Calculated properties

With vdW-DF2, we obtain for Al$_4$InP$_2$Sb$_3$ in Imm2, orthorhombic (under uniaxial strain of -0.75% in the [001] direction) a calculated E$_g$^dir of 0.332 eV.